r2SCAN + harmonic transition-state theory run on near-interface Si dangling bond backbonded to 2 Si + 1 O, SiO2 on Si(001), model 3, 0.7 Å into the Si from interface 2, total charge 0, reaction: Si-H + H′2 → Si-H′ + HH′ (remark: one path at one site in one model; the products have a lower arrangement; only H's modes are counted; no tunnelling; the same calculation in HSE06 missed its lab check) finished: kinetic isotope effect on the reverse rate, hydrogen over deuterium (at 125 °C) = 2.4, kinetic isotope effect on the reverse rate, hydrogen over deuterium (at 400 °C) = 2.1
r2SCAN + harmonic transition-state theory run on Si dangling bond back-bonded to two O and one Ge near the SiO2/Ge(001) interface, 1.1 Å into the amorphous SiO2 from interface 2, total charge 0, reaction: Si• + HCl → Si-Cl + H (remark: one path at one site in one model; the products have a lower arrangement; only H's modes are counted, with one too many at the saddle; no tunnelling; not checked against measurements) finished: kinetic isotope effect on the reverse rate, hydrogen over deuterium (at 125 °C) = 0.7, kinetic isotope effect on the reverse rate, hydrogen over deuterium (at 400 °C) = 0.8
r2SCAN + harmonic transition-state theory run on an As dangling bond (backed by one As, one Ga and one In) near the interface of Al2O3 on As-terminated In0.5Ga0.5As(001), 1.4 Å into the In0.5Ga0.5As from interface 2, the lower As-terminated (001) face of In0.5Ga0.5As against Al2O3, total charge 0, reaction: As-H → H in one of that atom's back bonds (remark: one path at one site in one model; the bonds that change differ from those named; only H's modes are counted; no tunnelling; not checked against measurements) finished: kinetic isotope effect on the reverse rate, hydrogen over deuterium (at 125 °C) = 2.2, kinetic isotope effect on the reverse rate, hydrogen over deuterium (at 400 °C) = 1.7
r2SCAN + harmonic transition-state theory run on near-interface dangling-bond defect on a C atom bonded to three Si atoms, in SiO2 on the polar (0001)/(000-1) surfaces of 4H-SiC, 0.8 Å into the 4H-SiC from interface 2, the C face, (000-1), of 4H-SiC against SiO2, total charge 0, reaction: C-H + HCl → C-Cl + H2 (remark: one path at one site in one model; an end point may not be fully relaxed; the products have a lower arrangement; only H's modes are counted; no tunnelling; not checked against measurements) finished: kinetic isotope effect on the reverse rate, hydrogen over deuterium (at 125 °C) = 4.9, kinetic isotope effect on the reverse rate, hydrogen over deuterium (at 400 °C) = 2.8
r2SCAN + harmonic transition-state theory run on near-interface O vacancy in Al2SiO5/GaN(0001), 0.8 Å into the amorphous Al2SiO5 from interface 1, the Ga face, (0001), of GaN against Al2SiO5, total charge 0, reaction: the O vacancy + H2 → 2 H on its cations (remark: one path at one site in one model; only H's modes are counted, with one too many at the saddle; no tunnelling; not checked against measurements) finished: kinetic isotope effect on the reverse rate, hydrogen over deuterium (at 125 °C) = 1.5, kinetic isotope effect on the reverse rate, hydrogen over deuterium (at 400 °C) = 1.2
r2SCAN+rVV10 + harmonic transition-state theory run on a regular Al-O bond near the interface of amorphous Al2O3 on monolayer MoS2, 2.1 Å into the amorphous Al2O3 from interface 1, total charge 0, reaction: Al-O + H2 → Al-H + H-O (remark: one path at one site in one model; may include a change elsewhere in the stack; the end differs between HSE06 and r2SCAN; only H's modes are counted, with one too many at the saddle; no tunnelling; not checked against measurements) finished: kinetic isotope effect on the reverse rate, hydrogen over deuterium (at 125 °C) = 1.5, kinetic isotope effect on the reverse rate, hydrogen over deuterium (at 400 °C) = 1.3